Simulation summary

Task: estimate the HSE06 hybrid DFT result for HfZrO4 (HZO) in P4/nbm, no. 125.
Answer: theoretical least direct gap 5.57 eV, theoretical band gap with spin-orbit coupling 5.50 eV and theoretical least direct gap with spin-orbit coupling 5.56 eV

Q: What does r2SCAN meta-GGA give for MgZn2-type TbOs2?
A: The resistivity times mean free path along worst axis is 12.3 ×10⁻¹⁶ Ω m².

Task: estimate the r2SCAN meta-GGA result for V3Ru in Immm, no. 71.
Answer: reflectance (450 nm) 60 %, reflectance (550 nm) 61 %, reflectance (633 nm) 62 % and reflectance (650 nm) 62 %

Q: What does r2SCAN meta-GGA give for Pd12Pt3Au in P4/mmm, no. 123?
A: The mean Bader basin volume (Pd) is 14.6 Å³, the mean Bader basin volume (Pt) is 16.9 Å³ and the mean Bader basin volume (Au) is 17.2 Å³.